{"compound": "rutile tin(IV) oxide", "space_group": "P4_2/mnm", "system": "N replacing O adjacent to N replacing O (NO–NO), charge 0, spin 1, about C2h symmetry, nucleus: Sn with 5 O at 2.04 to 2.08 Å and 1 N at 2.11 Å, 2.11 Å from the atom with the most spin, mean of 4 alike", "method": "DD-PBE0 on HSE06 geometries", "remark": "the isotropic part lacks core polarization", "isotropic ¹¹⁹Sn hyperfine coupling constant A_iso [MHz]": 173, "axial component b of the tin-119 hyperfine tensor (A∥ = A_iso + 2b) [MHz]": 4.91}